{"compound": "the reaction NHNH* → NHN* + H* on Ru(0001)", "method": "optB88-vdW//rev-vdW-DF2", "remark": "the same calculation in rev-vdW-DF2 missed its lab check", "activation barrier relative to the adsorbed reactant [eV]": 1.08, "apparent activation barrier, referenced to the gas-phase reactant [eV]": -1.43}
{"compound": "breakdown of Mo(CH2CHCH2)(CO)2 already adsorbed on molybdenum (321) into Mo(CO)2* and CH2CHCH2*", "method": "RPBE//rev-vdW-DF2", "remark": "the barrier may be far too high, as the path may not begin at the reactant's lowest pose; DFT didn't follow the whole path", "activation barrier relative to the adsorbed reactant [eV]": 0.99}